Crystal & Space group & System & Method & Remark & Result \\
\hline
α-cristobalite SiO2(101) surface with 2.4 trimethylsiloxy and 2.4 OH groups per nm² & - & band of the rock of CH3 bonded to Si (the 2nd highest in wavenumber of 3 such; one mode per cell) at the reacting site before the step O-H* + HfCl4 → O-HfCl3* + HCl, cell area 1.6 nm² & PBEsol & such values missed their lab check in r2SCAN+rVV10; one of several forms of this termination; less sure, as it couples to atoms that were held & harmonic wavenumber 713 cm^-1 \\
an intermediate of the gas-phase oxidative addition Ru(CH2CHCH2)2 + SiH2Cl2 → Ru(CH2CHCH2)2(SiH2Cl)Cl & - & singlet, with both the old and the new bonds & PW6B95-D3(BJ)//ωB97X-D3(BJ) & not checked against measurements & ΔH(298 K) relative to separated reactants -141.7 kJ/mol \\
CH3NC(CH3)NCH(ads) → CH2NC(CH3)NCH(ads) + H(ads) on RuAl(110) with mixed Al/Ru termination & - & - & harmonic transition-state theory on RPBE//rev-vdW-DF2 & - & log10(k1/s⁻¹), forward step, T = 200 °C 3.7; log10(k1/s⁻¹), forward step, T = 300 °C 5.2; log10(k1/s⁻¹), forward step, T = 400 °C 6.2; log10 of the backward rate constant in site⁻¹ s⁻¹ at 300 °C and unit coverages 6.8 \\
H_i defect in amorphous In-Zn oxide, cation ratio In:Zn = 1:3 & - & 3-Zn environment, 3-site mean & HSE06 & a learned potential made the glass; not checked against measurements; in r2SCAN it would probably ionise first at some sites; a larger cell would probably lower r2SCAN's barrier at some sites & minimum single-hop migration barrier of H among metal sites, q = -1 0.49 eV \\
clean Si(111) 2×2 surface with Si adatoms & - & reaction Si2Cl6(g) → Si2Cl5* + Cl* (dissociative adsorption; Si2Cl5 goes to the Si rest atom and Cl to the Si adatom) at an adatom and the nearest rest atom (bare Si and bare Si), 1.54 nm² surface cell & transition-state theory on HSE06-D3(BJ)//r2SCAN+rVV10 & r2SCAN+rVV10 missed its lab check on barriers & common logarithm of the rate constant in s⁻¹ for the adsorbed reactant to cross the barrier at 800 °C 11.4; common logarithm of the rate constant in s⁻¹ for the adsorbed reactant to cross the barrier at 1000 °C 11.4 \\
bare Mo(110) & - & band of the rock of CH3 bonded to Al (the lower in wavenumber of 2 such; one mode per cell) at the reacting site after the step AlMe3 → AlMe2* + Me*, 1.1 nm² cell & rev-vdW-DF2 & not checked against measurements; the product may have lower forms & IIR per cell (E ⊥ surface) 0.1 km/mol \\
titanium disilicide & Cmcm & migration of the manganese interstitial, a < c < b & optB86b-vdW on r2SCAN geometries & not checked against measurements & Em in the (010) plane 3.78 eV; upper bound on the barrier to 3D long-range migration, Em 3.82 eV; formation energy of the highest transition state for Mn migration, referenced to bulk Mn 4.41 eV \\
clean monoclinic ZrO2(-111) surface & - & band of the Mo-O stretch of O bonded to Mo and two Zr (one mode per cell) at the reacting site after the step MoO2Cl2 → MoO2Cl* + Cl*, cell area 1.3 nm² & PBEsol & the product may have lower forms & d_avg of the bonds involved in the stretching mode 1.840 angstrom \\
monoclinic hafnia & - & nearest-neighbor N_O–In_Hf pair, charge +3, spin 1/2, on the O site with 3 Hf at a mean 2.08 Å, about C1 symmetry, nucleus: Hf with 7 O at 2.02 to 2.24 Å and 1 N at 2.58 Å, 2.58 Å from the atom with the most spin & r2SCAN on HSE06 geometries & the isotropic part lacks core polarization & isotropic hyperfine coupling constant of ¹⁷⁷Hf 15.9 MHz; ¹⁷⁷Hf anisotropic hyperfine parameter b (A∥ = a + 2b) 1.03 MHz \\
Y interstitial in a-Ti38B25N37 & - & largest-void insertion with ionic relaxation, mean of the per-site values & r2SCAN & a learned potential made the glass & q_Bader(Y) at the lowest-barrier saddle point 1.88 e; Bader volume of Y at the saddle point of the lowest-barrier hop 13.4 Å³; μ(Y) at the saddle point, lowest-barrier hop 0 μ_B; dNN(Y) at the saddle point of the lowest-barrier hop 2.20 angstrom \\
tungsten carbide & P-6m2 & potassium diffusion via vacancies, substitutional on the W site, paired with V_W & PBEsol on r2SCAN geometries & not checked against measurements; activation energies built on it missed their lab check & Em in the (001) plane 4.95 eV; upper bound on the barrier to 3D long-range migration, Em 4.95 eV; highest transition-state energy among the impurity hops, referenced to the ground-state impurity–vacancy complex 1.71 eV \\
a Si dangling bond (backed by three C) with N in place of the Si near the interface of SiO2 on the polar faces of 4H-SiC (model 2) & - & 0.8 Å into the 4H-SiC from interface 1, the Si face, (0001), of 4H-SiC against SiO2 & HSE06 & one site in one model & net spin moment of the cell at charge -2 0.00 μ_B; nearest-neighbour distance of the N atom (N–C), q = -2 1.523 angstrom; partial charge of the nitrogen atom from intrinsic atomic orbitals, charge state -2 -0.62 e \\
stack of MoS2, MoS2 and WS2 (bottom to top) in AbA BaB CbC stacking & - & site order bottom to top, uppercase = anion, coherently strained layers & rev-vdW-DF2 & not checked against measurements; this method probably binds layers somewhat too strongly & interlayer E_bind (per interface) 22.69 meV Å⁻² \\
pristine Ru(0001) slab & - & band of the antisymmetric deformation of CH3 bonded to N (mixed with the umbrella of CH3 bonded to N; the lower in wavenumber of 2 such; 4 modes per cell) at the reacting site after the step Ta(NMe2)5 → Ta(NMe2)4* + NMe2*, cell area 1.0 nm² & r2SCAN+rVV10 & such values missed their lab check in r2SCAN+rVV10; the product may have lower forms & intensity-weighted harmonic frequency ΣI_iω_i/ΣI_i 1396 cm^-1; ν̃_harm with H replaced by ²H 1003 cm^-1 \\
amorphous In-Ga-Zn oxide (In:Ga:Zn = 3:2:1) & - & O atom (bonded to 2 Ga and 2 Zn at 1.84 to 2.18 Å), defect-free, quenched sample 7 & r2SCAN with semicore states & such values missed their lab check; a learned potential made the glass & ¹⁷O C_Q 3.17 MHz \\
COOH adsorbed on Rh(211) precovered with 2.8 CH2CHCH2 per nm² & - & 1.07 nm² cell & rev-vdW-DF2 & this method missed its lab check on clean surfaces & ΔE_form with H2O, CH4 and H2 gases as the energy reference 1.17 eV; E_ads − E_ads(clean surface), positive if weaker 0.20 eV \\
reaction Co(acac)3* → Co(acac)2* + acac* on Co/Si-terminated CoSi2(110) & - & acac: acetylacetonate & optB88-vdW//rev-vdW-DF2 & the same calculation in rev-vdW-DF2 missed its lab check; DFT didn't follow the whole path & activation energy (Ea) relative to the adsorbed reactant state 0.67 eV; saddle-point energy with respect to the gaseous reactant -1.34 eV \\
an antiparallel bilayer of GaSe-type AlSe on HfSe2 midway between AbC AccA and AbC BaaB stacking & - & sites lettered from the bottom, anions in capitals, strained to a common lattice & r2SCAN+rVV10 & not checked against measurements & energy relative to AbC AccA stacking 18.30 meV per unit cell; interlayer separation measured between the facing planes of atoms 3.378 angstrom; potential step ΔV (upper minus lower vacuum) 61.5 mV \\
bare (100) surface of Si0.5Ge0.5, p(2×2) reconstructed with tilted dimers & - & etch step (*Ge)2(*SiCl)GeCl → (*Ge)2GeCl2 + *Si (Cl moving from its neighbour; once the site has reacted with 1 Cl2), 1.22 nm² surface cell & HSE06-D3(BJ)//r2SCAN+rVV10 & its k-points omit Γ, so the gap may be too wide; one random arrangement of the alloy & calculated thin-slab energy gap before the reaction step, taking surface states into account 1.05 eV; energy of the highest occupied state of the initial slab, referenced to vacuum -5.85 eV; slab conduction band minimum (CBM) including surface states, relative to vacuum, before reaction -4.80 eV; calculated gap between the highest occupied and lowest unoccupied levels of the thin slab at the TS, including surface states 1.03 eV \\
Ta4N3 & I4/mmm & Mn_i, vacancy-ordered rock-salt structure & optB86b-vdW on r2SCAN geometries & not checked against measurements & E_sol(Mn) vs. bulk Mn 4.44 eV \\
decomposition of adsorbed MoOCl4 to adsorbed MoCl4 and adsorbed O on silicon-terminated tetragonal MoSi2(112) with 16.9 extra silicon atoms preadsorbed per square nanometer & - & surface cell area 1.24 nm² & r2SCAN+rVV10//rev-vdW-DF2 & the same calculation in rev-vdW-DF2 missed its lab check on clean surfaces' barriers; the surface itself rearranges; the layer rearranges into a lower form than its reference; the layer has a lower arrangement that the search missed; counts from the reactant's rearranged layer; only an estimate, as no saddle converged & activation energy (Ea) relative to the adsorbed reactant state 0.17 eV; Ea,rev (from separately adsorbed products) 1.59 eV \\
amorphous In-Ga oxide (In:Ga = 1:2) & - & O atom (neighbours Ga at 1.90 Å (which has 4 O), Ga at 1.95 Å (4 O), Ga at 2.16 Å (5 O), In at 2.29 Å (6 O); 2.85 Å from the defect) at an O vacancy holding one H (charge -1; as H on metal; the missing O was bonded to 1 In and 2 Ga; nearest metals Ga at 1.5 Å, In at 1.6 Å, Ga at 2.3 Å, Ga at 3.3 Å and In at 3.4 Å) & r2SCAN ΔSCF & not checked against measurements; a learned potential made the glass; metals trap two of the electrons, and in HSE06 such forms are almost never as stable as charge +1; without the cell's charged background, about 0.2 eV higher per unit of positive charge & core-electron binding energy shift ΔCEBE of O 1s from the O mean in the defect-free film 0.41 eV \\
HfO2/SiO2 gate stack on Si0.75Ge0.25(001) biaxially strained to Si & - & Hf atom (bonded to 8 O at 2.08 to 2.46 Å; 2.1 Å into the amorphous HfO2 from the SiO2/HfO2 interface nearest the channel's upper face) in a stack & HSE06 ΔSCF & atoms' shifts narrowly missed their lab check; one small model of the interface; the alloy is an ordered stand-in; a final state kept from drawing electrons into an empty level; the frozen core made Hf's shifts 21% too large in test molecules & Hf 4f BE shift (reference: mean peak position inside the amorphous HfO2 film) 0.35 eV \\
Pt_3 on TiN(111):F, with F in all sites of the next N layer & - & lowest-energy configuration found, surface reaction allowed & PBEsol & the same calculation in r2SCAN+rVV10 missed its lab check; it reacts with the surface, and a lower structure may well be missing; an idealized termination & cluster binding energy per atom vs. separated adatoms on the surface (positive = bound) 1.06 eV; ΔE per atom relative to bulk metal 1.40 eV \\
acid dissociation [Pd(C2O4)(H2O)2] ⇌ [Pd(C2O4)(OH)(H2O)]⁻ + H⁺ in water & - & ligand, in any protonation state: oxalate & LC-ωPBE-D3(BJ)/SMD//B3LYP-D4 with no outer waters and a literature proton hydration energy & the same calculation in ωB97M-V/SMD missed its lab check; the method's mean absolute error on like measurements is 4.1 log units & −log₁₀ Ka (T = 25 °C) 7.0 \\
germanium (100)-(2×1) surface whose dimers each carry one OH and one H, with OH always on the same side of the row & - & etch step (*Ge)2(*GeH)Ge(OH) + HF(g) → (*Ge)2(*GeH)GeF + H2O(g) (HF replacing OH), at the Ge coordinated before reaction to one O (1.80 Å) and three Ge (2.44, 2.45, 2.52 Å), the 1.80 Å bond breaking, 1.28 nm² cell & transition-state theory on r2SCAN+rVV10 & this method missed its lab check on barriers & decadic logarithm of the barrier-crossing frequency per vacant site in s⁻¹ from the gas at 1 Torr and 250 °C 4.1; decadic logarithm of the barrier-crossing frequency per vacant site in s⁻¹ from the gas at 1 Torr and 600 °C 3.2; log10 of the rate constant in s⁻¹ for passage from the adsorbed state through the TS at 25 °C 2.9; log10 of the rate constant in s⁻¹ for passage from the adsorbed state through the TS at 250 °C 6.8; log10 of the rate constant in s⁻¹ for passage from the adsorbed state through the TS at 600 °C 8.9 \\
nitrogen on the oxygen site near the interface of a-HfO2 on a-InGa3Zn2O8 & - & site with 3 Hf and 1 Zn neighbors in amorphous HfO2, 1.9 Å away from interface 1 & HSE06 & one site in one model & net spin moment of the cell at charge +4 1 μ_B; nearest-neighbour distance of the N atom (N–O), q = +4 1.310 angstrom; partial charge of the nitrogen atom from intrinsic atomic orbitals, charge state +4 0.11 e; max. Hirshfeld spin per atom (N, q = +4) 0.53 μ_B \\
ordered Ga0.125Al0.875N & Cm & Pt_i, ordered phase of the alloy & r2SCAN with HSE06 band edges & a lower state may be missing; not converged with the cell's size; spin-orbit coupling matters here, and is left out; less sure for a partly filled d or f shell; the host's gap may be too narrow & transition level ε(0/1+) measured from the VBM 1.97 eV; transition level ε(0/1+) measured down from the CBM 3.26 eV; transition level ε(1-/0) measured from the VBM 4.37 eV; transition level ε(1-/0) measured down from the CBM 0.86 eV \\
OH⁻-mediated Si–Si scission of SiF3-Si(SiH3)(GeH3)2 (a cluster representing SiGe) in aqueous medium & - & associative attack at 1 molar etchant, with 3 more water molecules included explicitly & r2SCAN-D4/SMD//B3LYP-D4 & this method missed its lab check; the change with temperature is unreliable & log10 of the per-bond transition state theory rate in s⁻¹ at 80 °C in 1 M etchant 6.1 \\
cubic gallium(III) phosphide & - & nearest-neighbor v_P–Mg_Ga pair, charge 0, atom: P with 3 Ga at 2.33 to 2.34 Å and 1 Mg at 2.49 Å, 2.5 Å from the defect & PBEsol ΔSCF on r2SCAN geometries & such values missed their lab check, which had only other elements; one k-point can split like atoms by about 0.3 eV & P 2p core-level shift relative to the perfect crystal -0.53 eV \\
ordered AlSb0.5As0.5 & P-4m2 & K_Al, chemically ordered alloy, elemental reservoirs (Δμi = 0 for all species) & HSE06 & not checked against measurements & ΔHf (EF = E_VBM + Eg/2) 3.06 eV; defect charge state q (EF at midgap) -1 e; charge-state +1 formation energy (EF at the VB maximum) 2.79 eV; charge-state 0 formation energy (EF at the VB maximum) 3.17 eV; charge-state -1 formation energy (EF at the VB maximum) 3.73 eV; charge-state -2 formation energy (EF at the VB maximum) 4.61 eV \\
non-crystalline InGaZnO4 formed by cooling at 3 kelvin per picosecond & - & O atom (neighbours Ga at 1.86 Å (which has 4 O), In at 2.08 Å (5 O), In at 2.17 Å (6 O)), defect-free, melt-quenched sample 8, broadened by 1 eV, energy scale aligned to the experimental peak of ZnO & r2SCAN with half a core hole & such values missed their lab check; a learned potential made the glass & leading-edge position of the O K-edge XAS at σ_abs = 0.25 Mb 531.82 eV; O K-edge XAS intensity-weighted average energy (IWAE, 528–548 eV) 538.57 eV; X-ray absorption peak energy Ep (O K edge, 1st of 2 peaks) 533.8 eV; E_peak (O K-edge XAS, 2nd of 2 peaks) 537.6 eV \\